Simulation summary

formula; space group; system; functional; remark; result
stannite Cu2BeSnS4; -; (001)-oriented surface; DFT-r2SCAN; -; E_vac − E_VBM 4.8 eV
tetragonal samarium(III) arsenate; I4_1/a; temperature: 300, mass of: Sm, mass: 49.0; Boltzmann equation in r2SCAN, with Sm's mass set to 49; -; "wave-like tunneling fraction of the lattice thermal conductivity at 300 K from the Boltzmann transport equation in r2SCAN with the mass of one element altered 3.37 %; four-phonon contribution to the total scattering rate of heat-carrying phonons at 300 K with one element's mass modified (BTE, r2SCAN) 2.6 %; mean free path above which phonons carry half of the heat at 300 K (Boltzmann transport equation, r²SCAN, altered mass for one element) 32.1 nm; BTE-calculated LTC along the a axis at 300 K using r2SCAN with one element assigned a different mass 12.40 W/(m K); κ_L along b at 300 K (r2SCAN, phonon BTE, modified mass for one element) 12.40 W/(m K); r²SCAN Boltzmann transport lattice thermal conductivity κ_lat along c at 300 K with an artificial mass for one element 9.28 W/(m K)"
cubic Ca1 Cu4 In1; F-43m; (110)-oriented surface; DFT-r2SCAN; -; surface energy γ 1.2 J m⁻²
tetragonal Fe3 In2 Tm12; I4/mmm; -; DFT-r2SCAN; -; "G 39 GPa; elastic modulus (E) 96 GPa"
monoclinic Li2 Ni1 O3; C2/m; (131)-oriented surface, treated as non-magnetic; r2SCAN+U; -; E_vac − E_VBM 6.0 eV
rhombohedral C5 Ta2 Zr3; R-3m; -; DFT-r2SCAN; -; "G 204 GPa; elastic modulus (E) 490 GPa"
monoclinic Ge4 Se6 Si1; Cc; -; DFT-HSE06; -; calculated smallest direct band-gap energy E_g,dir 1.87 eV
tetragonal Cs1 Cu1 Mg1 S2; I-4m2; -; DFT-r2SCAN; -; bulk modulus 36 GPa
orthorhombic Cl3 Li1 Pb1; Cmc2_1; -; HSE06+D3; -; "highest Γ-point phonon frequency without LO–TO splitting (HSE06) 370 cm⁻¹; fraction of the total IR intensity in the strongest line (HSE06) 21 %; IR intensity of the strongest mode (HSE06) 254 km/mol per formula unit; summed intensity of all IR-active modes per unit volume with the HSE06 hybrid functional 9.35 km/mol per Å³"
tetragonal Cl2 Cu2 O4 Sr3; I4/mmm; -; DFT-r2SCAN; without LO-TO splitting; ω_max(Γ) 510 cm⁻¹
orthorhombic Ce2 Cs2 Se5; Cmce; -; DFT-HSE06; -; calculated E_g 1.1 eV
inverse perovskite Sc3InN; -; -; DFT-r2SCAN; -; "r2SCAN square-wire resistivity ρ (w = 8 nm, T = 300 K, any SOC correction included) 49.1 μΩ-cm; Drude relaxation time at 300 K (r2SCAN, with any spin-orbit correction) 25.9 fs; ρ_ph(77 K) from Ziman's formula (r2SCAN, with any SOC correction) 1.60 μΩ-cm; Drude plasma energy at the r2SCAN level, with any correction for the spin-orbit interaction 2.97 eV; (1/ρ)(dρ/dT) of the phonon-limited resistivity at 300 K in r2SCAN with any SOC correction 0.423 % per K; resistivity anisotropy ρ_max/ρ_min (r2SCAN, with any spin-orbit correction) 1.00"
rhombohedral Ca1 N2 Ta1; R-3m; -; DFT-r2SCAN; -; "polarization-dependent reflectance difference (633 nm) 14 points; imaginary part of the interband dielectric function averaged over 800–2500 nm 1.5; volume-normalized absorption cross-section of a small spherical particle in water, averaged over λ = 700–1350 nm 18.65 μm² per μm³; volume-normalized absorption cross-section of a small spherical particle in water, averaged over λ = 400–700 nm 18.7 μm² per μm³"
LiGe3SbTe5; Cm; temperature: 300; Boltzmann equation in PET-MAD, on a structure that the potential relaxed and DFT didn't; -; "relative weight of the Wigner coherence term in κ_lat at 300 K (BTE with an ML interatomic potential) 24.77 %; fraction of the scattering of heat-carrying phonons arising from four-phonon (4ph) processes at 300 K in a Boltzmann transport calculation with a machine learning interatomic potential (MLIP) 15.5 %; κ-weighted median phonon MFP (MLIP, BTE, 300 K) 9.0 nm; MLIP lattice thermal conductivity in the a direction at 300 K from the phonon BTE 0.57 W/(m K); κ_L along b at 300 K (BTE, MLIP) 1.23 W/(m K); MLIP-based BTE lattice thermal conductivity along c at 300 K 0.76 W/(m K)"
Ba4PdO6; R-3c; -; DFT-r2SCAN; -; formation enthalpy -2.3 eV per atom
monoclinic Sb1 Se3 Y1; P2_1/m; -; r2SCAN+rVV10; -; "G 16 GPa; elastic modulus (E) 41 GPa"